Computed values

WSSe, sheet, +0.75% biaxial strain in its plane
functional: hybrid DFT (HSE06)
remark: doubtful
ionisation energy: 6.2 eV

ordered TiSe₁.₅S₁.₅, sheet
functional: r2SCANh
remark: doubtful: the step to a band edge, which was taken from another method's bands, may not hold here
ionisation energy: 5.7 eV

BAs, sheet
functional: SCAN
ionisation energy: 5.1 eV

bismuth telluride Bi₂Te₃, sheet
functional: DFT (PBE)
ionisation energy: 5.5 eV

MgSn2O3, sheet
functional: DFT (r2SCAN)
ionisation energy: 5.2 eV

Hf₃Se₅Te, sheet
functional: DFT (LDA)
ionisation energy: 5.5 eV

Mo2Te3S, sheet, +1.2% biaxial strain in its plane
functional: optB88-vdW
remark: doubtful
ionisation energy: 4.8 eV

ordered GaSe₀.₅S₀.₅, sheet
functional: DFT (PBE)
remark: doubtful
ionisation energy: 6.0 eV

WMoS2Se2, sheet, +0.8% biaxial strain in its plane
functional: DFT (PBEsol)
ionisation energy: 5.6 eV

cobalt niobium sulfide CoNbS₄, sheet, +1.5% uniaxial strain along a shortest lattice vector, other dimensions held
functional: DFT (PBE)
ionisation energy: 5.3 eV

In₃TeSeS, sheet
functional: DFT (r2SCAN)
ionisation energy: 6.0 eV

SnPtSe4, sheet, +2% biaxial strain in its plane
functional: DFT (LDA)
ionisation energy: 5.9 eV

vanadium oxide V₂O₅, sheet, +0.75% biaxial strain in its plane
functional: PBEsol+U
ionisation energy: 8.7 eV

BiSnSbTe₄, sheet, +1.5% biaxial strain in its plane
functional: DFT (PBE)
ionisation energy: 5.2 eV

titanium tin sulfide TiSnS₄, sheet, +3% biaxial strain in its plane
functional: revPBE
ionisation energy: 6.6 eV

ordered W₀.₅Mo₀.₅Te₂, sheet
functional: DFT (PBE)
ionisation energy: 4.8 eV

hafnium titanium tin sulfide Hf₂TiSnS₈, sheet, +1.5% uniaxial strain in its plane, at right angles to a shortest lattice vector
functional: HSEsol
remark: doubtful: the step to a band edge, which was taken from another method's bands, may not hold here
ionisation energy: 6.9 eV

SbAsSe2Te, sheet
functional: DFT (PBEsol)
remark: doubtful
ionisation energy: 5.3 eV

ordered Hf₀.₅Ti₀.₅S₃, sheet, -2% biaxial strain in its plane
functional: DFT (PBE)
remark: doubtful
ionisation energy: 5.5 eV

GeSe, sheet
functional: DFT (PBEsol)
ionisation energy: 4.3 eV

ordered WS₀.₅Se₁.₅, sheet, +1.6% uniaxial strain in its plane, at right angles to a shortest lattice vector
functional: DFT (PBEsol)
remark: doubtful
ionisation energy: 5.5 eV

AlOCl, sheet
functional: DFT (PBEsol)
ionisation energy: 7.8 eV

MoSeTe, sheet, +3.6% biaxial strain in its plane
functional: DFT (PBEsol)
ionisation energy: 5.2 eV

ordered GeS₀.₅Se₀.₅, sheet, +1.2% biaxial strain in its plane
functional: DFT (PBE)
ionisation energy: 4.9 eV

CdI2, sheet
functional: DFT (r2SCAN)
ionisation energy: 6.7 eV

AgBiPCl, sheet, +1% biaxial strain in its plane
functional: DFT (PBEsol)
remark: doubtful
ionisation energy: 4.0 eV

ReMoV₂SeS₇, sheet, on the lattice of W2MoReSeS7
functional: DFT (PBEsol)
remark: doubtful
ionisation energy: 5.5 eV

copper tungsten sulfide Cu₂WS₄, sheet
functional: DFT (PBEsol)
ionisation energy: 5.7 eV

In4Se3S, sheet
functional: HSE06@PBE
remark: doubtful
ionisation energy: 6.4 eV

lead oxide PbO, sheet
functional: hybrid DFT (HSE06)
ionisation energy: 5.1 eV

GaAsSe₂Te, sheet
functional: RPBE
remark: doubtful
ionisation energy: 5.1 eV

InBCO, sheet
functional: HSE03
remark: doubtful
ionisation energy: 8.1 eV